First-principles data

antipolar Pbca-ZrO2 with 6.25% of the host cations replaced by titanium (film constrained in plane to the (111) net of the polar phase, biaxially strained by -3%, own lowest-energy orientation, alloy modeled by one Zr30Ti2O64 SQS) was studied in r²SCAN+rVV10 (remark: not checked against measurements), where its shortest cell edge in the pseudocubic setting equals 4.974 Å, its middle pseudocubic lattice parameter equals 5.010 Å and its longest pseudocubic lattice parameter equals 5.189 Å.